Simulation summary

An In atom (neighbours O at 2.16, 2.18, 2.19, 2.25, 2.29 and 2.46 Å; H at 2.11 Å; nearest metal In at 3.15 Å; 2.11 Å from the defect) at interstitial H (charge -1; as H on metal; nearest metals In at 2.1 Å, In at 2.2 Å, In at 2.4 Å, In at 2.5 Å and In at 3.2 Å) in amorphous In2O3 was studied in LAK on r2SCAN geometries (remark: such values missed their lab check, which had only other elements; a learned potential made the glass; usually not the lowest form at this charge; includes a lasting rearrangement of the glass), where its quadrupole coupling C_Q of ¹¹⁵In equals 156 MHz and its field-gradient asymmetry η equals 0.62.

Within r2SCAN meta-GGA, an In atom (bonded to 6 O; 3.26 Å from the defect) at an O vacancy holding two H (charge 0; as two H on metals; the missing O was bonded to 1 In and 2 Ga; nearest metals Ga at 2.0 Å, In at 2.1 Å, Ga at 2.5 Å, In at 3.0 Å and Ga at 3.4 Å) in amorphous In-Ga-Zn oxide (In:Ga:Zn = 2:3:1) (remark: such values missed their lab check, which had only other elements; a learned potential made the glass; the sign means little, as η is near 1) is found to have a quadrupole coupling C_Q of ¹¹⁵In of 181 MHz and a field-gradient asymmetry η of 0.95.

Within r2SCAN meta-GGA, an In atom (bonded to 5 O; 3.96 Å from the defect) at interstitial H (charge +1; as a hydroxyl; nearest metals Zn at 2.5 Å, Zn at 2.5 Å, Zn at 2.5 Å, Zn at 2.6 Å and Zn at 2.8 Å) in amorphous In-Ga-Zn oxide (In:Ga:Zn = 5:1:6) (remark: such values missed their lab check, which had only other elements; a learned potential made the glass; includes a lasting rearrangement of the glass; the sign means little, as η is near 1) is found to have a quadrupole coupling C_Q of ¹¹⁵In of -168 MHz and a field-gradient asymmetry η of 0.91.

Within HSE06 on r2SCAN geometries, an In atom (bonded to 6 O at 2.08 to 2.35 Å) in amorphous In-Ga-Zn-O (In:Ga:Zn = 2:1:3) (quenched structure 4, no defects) (remark: such values missed their lab check, which had only other elements; a learned potential made the glass) is found to have a quadrupole coupling C_Q of ¹¹⁵In of 293 MHz.

An In atom (bonded to 6 O; 3.91 Å from the defect) at an O vacancy (charge +2; the missing O was bonded to 1 In and 2 Ga; nearest metals Ga at 2.1 Å, Ga at 2.2 Å, In at 2.8 Å, In at 3.4 Å and In at 3.5 Å) in amorphous In-Ga-Zn-O (In:Ga:Zn = 3:1:1) was studied in HSE06 on r2SCAN geometries (remark: such values missed their lab check, which had only other elements; a learned potential made the glass), where its quadrupole coupling C_Q of ¹¹⁵In equals -197 MHz.

Within LAK on r2SCAN geometries, an In atom (bonded to 6 O; to 5 O without the defect; 2.67 Å from the defect) at interstitial H (charge +1; as a hydroxyl; nearest metals In at 2.7 Å, In at 2.7 Å, In at 2.8 Å, Ga at 3.0 Å and Ga at 3.4 Å) in a-InGaO (In:Ga = 1:1) (remark: such values missed their lab check, which had only other elements; a learned potential made the glass) is found to have a quadrupole coupling C_Q of ¹¹⁵In of -273 MHz.

An In atom (bonded to 5 O; 2.57 Å from the defect) at interstitial H (charge +1; as a hydroxyl; nearest metals Zn at 2.4 Å, In at 2.6 Å, In at 2.8 Å, In at 2.9 Å and In at 3.0 Å) in a-InZnO (In:Zn = 2:1) was studied in HSE06 on r2SCAN geometries (remark: such values missed their lab check, which had only other elements; a learned potential made the glass; the structure isn't a minimum in HSE06), where its quadrupole coupling C_Q of ¹¹⁵In equals -48 MHz.

An In atom (bonded to 5 O; 3.18 Å from the defect) at interstitial H (charge -1; as a hydroxyl; nearest metals In at 2.5 Å, In at 2.7 Å, In at 2.8 Å, Ga at 2.8 Å and Ga at 2.9 Å) in amorphous In-Ga-Zn-O (In:Ga:Zn = 10:1:1) was studied in LAK on r2SCAN geometries (remark: such values missed their lab check, which had only other elements; a learned potential made the glass; it may ionize in a larger cell; metals trap two of the electrons, and in HSE06 such forms are almost never as stable as charge +1), where its quadrupole coupling C_Q of ¹¹⁵In equals -216 MHz.

Within r2SCAN meta-GGA, an In atom (bonded to 5 O; to 6 O without the defect; 3.65 Å from the defect) at an O vacancy holding one H (charge +1; as H on metal; the missing O was bonded to 2 In and 2 Ga; nearest metals Ga at 1.8 Å, Ga at 2.6 Å, In at 2.7 Å, Ga at 3.5 Å and Ga at 3.5 Å) in a-InGaO (In:Ga = 2:1) (remark: such values missed their lab check, which had only other elements; a learned potential made the glass; includes a lasting rearrangement of the glass) is found to have a quadrupole coupling C_Q of ¹¹⁵In of -276 MHz and a field-gradient asymmetry η of 0.19.

Within LAK on r2SCAN geometries, an In atom (with a share of the trapped electrons; neighbours O at 2.15, 2.16, 2.35 and 2.35 Å; nearest metal Zn at 2.96 Å; 1.63 Å from the defect) at an O vacancy with one H 3.8 Å away (charge -1; as H on metal; the missing O was bonded to 1 Ga and 2 Zn; the metals nearest to the vacant site are In at 1.6 Å, In at 1.8 Å, Zn at 1.9 Å, Zn at 3.5 Å and In at 3.6 Å) in amorphous In-Ga-Zn-O (In:Ga:Zn = 5:1:3) (remark: such values missed their lab check, which had only other elements; a learned potential made the glass; it may ionize in a larger cell; metals trap two of the electrons, and in HSE06 such forms are almost never as stable as charge +1) is found to have a quadrupole coupling C_Q of ¹¹⁵In of 161 MHz and a field-gradient asymmetry η of 0.40.

Within r2SCAN meta-GGA, an In atom (neighbours O at 2.07, 2.14, 2.16 and 2.20 Å; H at 1.80 Å; nearest metal Ga at 3.03 Å; 1.8 Å from the defect) at an O vacancy holding two H (charge 0; as two H on metals; the missing O was bonded to 3 In; nearest metals In at 1.9 Å, In at 2.1 Å, In at 2.3 Å, In at 3.1 Å and Ga at 3.4 Å) in amorphous In-Ga-Zn-O (In:Ga:Zn = 2:1:1) (remark: such values missed their lab check, which had only other elements; a learned potential made the glass) is found to have a quadrupole coupling C_Q of ¹¹⁵In of -249 MHz and a field-gradient asymmetry η of 0.66.

Within LAK on r2SCAN geometries, an In atom (bonded to 7 O; 3.78 Å from the defect) at an O vacancy (charge 0; the missing O was bonded to 3 In and 1 Zn; nearest metals In at 2.1 Å, Zn at 2.1 Å, In at 2.1 Å, In at 2.4 Å and In at 3.8 Å) in a-InZnO (In:Zn = 5:1) (remark: such values missed their lab check, which had only other elements; a learned potential made the glass; it may ionize in a larger cell) is found to have a quadrupole coupling C_Q of ¹¹⁵In of -254 MHz.

Within LAK on r2SCAN geometries, an In atom (bonded to 6 O; 3.47 Å from the defect) at interstitial H (charge -1; as a hydroxyl; nearest metals Ga at 2.6 Å, In at 2.7 Å, In at 2.8 Å, In at 3.0 Å and In at 3.4 Å) in amorphous In-Ga-Zn oxide (In:Ga:Zn = 3:2:1) (remark: such values missed their lab check, which had only other elements; a learned potential made the glass; it may ionize in a larger cell; metals trap two of the electrons, and in HSE06 such forms are almost never as stable as charge +1) is found to have a quadrupole coupling C_Q of ¹¹⁵In of -230 MHz.

Within r2SCAN meta-GGA, an In atom (bonded to 5 O; 3.88 Å from the defect) at an O vacancy holding one H (charge +1; as H on metal; the missing O was bonded to 3 In and 1 Zn; nearest metals In at 2.2 Å, In at 2.3 Å, Zn at 2.5 Å, In at 2.6 Å and Ga at 3.3 Å) in amorphous In-Ga-Zn-O (In:Ga:Zn = 4:1:1) (remark: such values missed their lab check, which had only other elements; a learned potential made the glass) is found to have a quadrupole coupling C_Q of ¹¹⁵In of -169 MHz and a field-gradient asymmetry η of 0.89.

An In atom (bonded to 5 O; 3.05 Å from the defect) at an O vacancy (charge 0; the missing O was bonded to 3 In and 1 Zn; nearest metals Zn at 1.6 Å, In at 2.0 Å, In at 2.0 Å, In at 2.9 Å and In at 3.1 Å) in a-InZnO (In:Zn = 1:1) was studied in HSE06 on r2SCAN geometries (remark: such values missed their lab check, which had only other elements; a learned potential made the glass), where its quadrupole coupling C_Q of ¹¹⁵In equals -94 MHz.

An In atom (with a share of the trapped electrons; neighbours O at 2.19, 2.24, 2.27, 2.58 and 2.64 Å; nearest metal In at 3.08 Å; 1.48 Å from the defect) at an O vacancy (charge 0; the missing O was bonded to 3 In and 1 Ga; nearest metals In at 1.5 Å, In at 2.4 Å, Ga at 2.5 Å, In at 2.6 Å and In at 2.8 Å) in a-InGaO (In:Ga = 3:1) was studied in r2SCAN meta-GGA (remark: such values missed their lab check, which had only other elements; a learned potential made the glass; it may ionize in a larger cell; includes a lasting rearrangement of the glass), where its quadrupole coupling C_Q of ¹¹⁵In equals 233 MHz and its field-gradient asymmetry η equals 0.50.

An In atom (with a share of the trapped electrons; neighbours O at 2.11, 2.21, 2.30 and 2.38 Å; nearest metal Zn at 2.86 Å; 1.42 Å from the defect) at an O vacancy with one H 4.1 Å away (charge -1; as H on metal; the missing O was bonded to 1 In and 3 Zn; the metals nearest to the vacant site are In at 1.4 Å, Zn at 1.8 Å, Zn at 2.1 Å, Zn at 2.7 Å and Zn at 3.3 Å) in amorphous In-Zn oxide (In:Zn = 1:3) was studied in LAK on r2SCAN geometries (remark: such values missed their lab check, which had only other elements; a learned potential made the glass; it may ionize in a larger cell; metals trap two of the electrons, and in HSE06 such forms are almost never as stable as charge +1), where its quadrupole coupling C_Q of ¹¹⁵In equals 169 MHz and its field-gradient asymmetry η equals 0.38.

An In atom (bonded to 5 O; 3.46 Å from the defect) at an O vacancy with one H 2.2 Å away (charge -1; as H on metal; the missing O was bonded to 1 In, 1 Ga and 1 Zn; the metals nearest to the vacant site are In at 1.6 Å, Ga at 1.7 Å, Zn at 2.5 Å, Zn at 2.7 Å and Ga at 3.7 Å) in amorphous form of InGaZnO4 was studied in r2SCAN meta-GGA (remark: such values missed their lab check, which had only other elements; a learned potential made the glass; metals trap two of the electrons, and in HSE06 such forms are almost never as stable as charge +1), where its quadrupole coupling C_Q of ¹¹⁵In equals 194 MHz and its field-gradient asymmetry η equals 0.62.

Within HSE06 on r2SCAN geometries, an In atom (bonded to 6 O; 3.84 Å from the defect) at an O vacancy holding two H (charge +2; as one H on metal and a hydroxyl; the missing O was bonded to 1 In and 2 Zn; nearest metals Zn at 1.9 Å, Zn at 2.0 Å, In at 2.1 Å, In at 3.3 Å and Ga at 3.4 Å) in amorphous In-Ga-Zn-O (In:Ga:Zn = 3:1:2) (remark: such values missed their lab check, which had only other elements; a learned potential made the glass) is found to have a quadrupole coupling C_Q of ¹¹⁵In of -188 MHz.

An In atom (bonded to 6 O at 2.16 to 2.51 Å) in a-InZnO (In:Zn = 1:2) (quenched structure 3, no defects) was studied in r2SCAN meta-GGA (remark: such values missed their lab check, which had only other elements; a learned potential made the glass), where its quadrupole coupling C_Q of ¹¹⁵In equals 168 MHz and its field-gradient asymmetry η equals 0.29.

Within HSE06 on r2SCAN geometries, an In atom (bonded to 5 O at 2.10 to 2.17 Å) in amorphous In-Ga oxide (In:Ga = 1:2) (defect-free, quenched sample 5) (remark: such values missed their lab check, which had only other elements; a learned potential made the glass) is found to have a quadrupole coupling C_Q of ¹¹⁵In of 193 MHz.